Simulation summary

According to DFT-r2SCAN, Ti2NbPd [No. 123] has a width of hyperbolic range of 0.00 eV and a mean interband ε2 from 800 to 2500 nm of 54.
According to DFT-r2SCAN, NaPd2PtSi2 [No. 44] has a resistivity times mean free path along worst axis of 28.9 ×10⁻¹⁶ Ω m².